Calculated properties

1. SnZrSe4 (Pmn21), Nb-for-Zr substitution, site fraction 1/4: rev-vdW-DF2 (remark: doubtful: it includes the strain energy of another functional's geometry) energy of substitution 1.4 eV
2. ordered InP0.5As0.25Sb0.25 (I-42m), S-for-As substitution, site fraction 1/4: PBEsol+D3 (remark: doubtful: it includes the strain energy of another functional's geometry) energy of substitution -0.2 eV
3. Zr2AuGe2 (P4/mbm), Hf substituting for Zr, 1 in 12: r2SCAN+SOC (remark: doubtful: it includes the strain energy of another functional's geometry) energy of substitution 0.5 eV
4. post-perovskite IrCaO3, Fe-for-Ir substitution, site fraction 1/6: r2SCAN energy of substitution -1.9 eV
5. HfAg2Cs2Se4 (C222), Sc-for-Hf substitution, site fraction 1/4: r2SCAN energy of substitution 0.7 eV
6. InTi2N MAX phase, Se-for-N substitution, site fraction 1/8: LDA (remark: doubtful: it includes the strain energy of another functional's geometry) energy of substitution 4.5 eV
7. NbTa2Cr3C6 (P3m1), Si-for-C substitution (site 5 of 6), site fraction 1/24: PBEsol energy of substitution 0.5 eV
8. Al3PAsSb (C2221), Ga-for-Al substitution (next to 2 P and 2 Sb), site fraction 1/12: r2SCAN+rVV10 (remark: doubtful: it includes the strain energy of another functional's geometry) energy of substitution 0.3 eV
9. wurtzite-stannite ZnCu2SiSe4, B-for-Zn substitution, site fraction 1/4: r2SCAN energy of substitution 3.5 eV
10. ordered CdSnP0.5Sb1.5 (C2), In-for-Sn substitution, site fraction 1/8: r2SCAN+rVV10 energy of substitution 0.0 eV
11. Ag5Pd2 (C2/m), Pb-for-Ag substitution (site 1 of 3), site fraction 1/20: r2SCAN+rVV10+SOC (remark: doubtful: it includes the strain energy of another functional's geometry) energy of substitution 0.1 eV
12. Mo4C3Si (Pmm2), In-for-Si substitution, site fraction 1/4: r2SCAN energy of substitution 4.5 eV
13. NbO (Pm-3m), Al-for-Nb substitution, site fraction 1/12: PET-OMat-S (machine-learned potential) energy of substitution 0.5 eV
14. FeW2B2 (P4/mbm), Cu-for-Fe substitution, site fraction 1/6: HSE06 energy of substitution 0.8 eV
15. Ti2HfGeO8 (Cm), In-for-Ti substitution (5-fold site), site fraction 1/6: AM05 (remark: doubtful: it includes the strain energy of another functional's geometry) energy of substitution 6.5 eV
16. AgCoF4 (P2/m), Ni substituting for Co, 1 in 4: r2SCAN (remark: doubtful: it includes the strain energy of another functional's geometry) energy of substitution 0.7 eV
17. AuNi3C (Pm-3m), B-for-C substitution, site fraction 1/7: PBEsol energy of substitution -0.4 eV
18. GaPd2RhSc4 (R-3m), In-for-Ga substitution, site fraction 1/4: PBEsol energy of substitution 0.5 eV
19. AlAu2Zr (Fm-3m), Ti-for-Zr substitution, site fraction 1/8: PBEsol energy of substitution 0.4 eV
20. ordered MoS1.75Te0.25 (P3m1), Fe-for-Mo substitution (site 4 of 4), site fraction 1/12: rVV10 (remark: doubtful) energy of substitution 1.7 eV
21. CuCNS (P63mc), Ca substituting for Cu, 1 in 8: r2SCAN energy of substitution -0.7 eV
22. Sn2Ni4Ca (I4/mcm), Pt-for-Ni substitution, site fraction 1/16: HSE06 energy of substitution -0.8 eV
23. BaTiO3 (Amm2), Ir substituting for Ti, 1 in 6: LDA (remark: doubtful: it includes the strain energy of another functional's geometry) energy of substitution 7.3 eV
24. SnGe5SeTe5 (Pm), Bi substituting for Sn, 1 in 4: SevenNet-l3i5 (machine-learned potential) energy of substitution 0.2 eV